First-principles data

Formula  Space group  Case  experiment  Functional  Remark  Electron affinity χ [eV]
CuPt-ordered InGaSb2(11-20)  -  9.1 Å thick film  -  PBE+D3(BJ)  -  3.96
Ga2TeSe  -  2D slab  -  HSE06@PBE  doubtful  3.72
cubic GaP(110)  -  15.4 Å thick film  electron affinity = 3.45 eV (single crystal, (110) face, cleaved surface, approximate preliminary value, photoemission)  PBE+D3(BJ)  -  4.17
Al4PAs2Sb(11-20)  #156  8.2 Å thick film  -  r²SCAN  -  3.77
SnGeO4(010)  #14  9.8 Å thick film  -  r²SCAN  -  6.33
In2NAs(11-20)  #160  7.7 Å thick film  -  PBEsol  -  4.50
diaspore (HAlO2)  -  (010)-oriented surface, 7.1 Å thick film  -  TPSS  -  2.31
In2AlSb2As  P3m1  (11-20) surface, 4.4 Å film  -  LDA  -  3.85
diamond-cubic Ge  Fd-3m  (111) surface, 13.3 Å film, hydrogen-capped  -  r²SCAN  -  4.10
BaCdPF(100)  #129  6.4 Å thick film  -  PBEsol  -  3.01
B2O3  #167  2D slab, 4-layer  -  r²SCAN  -  1.99
CuInO2(11-20)  #156  3.4 Å thick film  -  revPBE  -  4.23
α-LiGaO2(11-20)  #166  8.7 Å thick film  -  PBE  -  3.16
Ge5SSe2Te2(010)  #8  4.0 Å thick film  -  optB88-vdW  -  3.83
Sc3In2N5(010)  #71  9.1 Å thick film  -  PBE  -  2.66
Mo4TeS3Se4  -  2D slab  -  HSE06@PBE  doubtful  3.41
SnSb2Te4  #166  2D slab, 1 ML  -  r²SCAN+rVV10  -  4.21
cubic LiI(001)  -  8.9 Å thick film  LiI (Fm-3m): electron affinity = 1.4 eV  LAK  -  1.17
zinc-blende GaAs(110)  -  4.0 Å thick film  electron affinity = 4.07 eV (single crystal, (110) face, photoelectric threshold minus gap)  PBE  -  3.67
HfSSe  #156  2D slab, 3-layer  -  HSE06  doubtful  4.84
Al2GeSiO7  Cm  (010) surface, 3.9 Å film  -  PBE  -  4.51
GaAlBi2  P3m1  (11-20) surface, 6.7 Å film  -  r²SCAN  -  4.28
Ge3C(11-20)  #160  3.6 Å thick film  -  PBEsol  -  4.18
SiGe(010)  #15  H-terminated 11.8 Å slab  -  AM05  -  3.35
cubic diamond (C)  -  (111)-oriented surface, H-terminated 10.3 Å slab  -  HSE06@PBE  -  0.68
CuPt-ordered InGaP2(11-20)  -  10.0 Å thick film  -  LDA  -  4.45
Ga3Al2P2As3(100)  #44  4.0 Å thick film  -  PBE  -  3.64
In2AlP3(010)  #44  12.2 Å thick film  -  HSE06@PBE  -  3.78
orthorhombic InS(001)  -  5.9 Å thick film  -  HSE06@PBE  -  4.59
rock-salt SrO  Fm-3m  (001) surface, 7.8 Å film  SrO (Fm-3m): electron affinity = 1 eV  HSE06@PBE  -  1.12
Bi2Te2S  #166  2D slab, 2-layer  -  r²SCAN+rVV10  -  4.51
CdP2SnS6  R-3  sheet, 1 layer  -  HSE06@PBE  -  3.44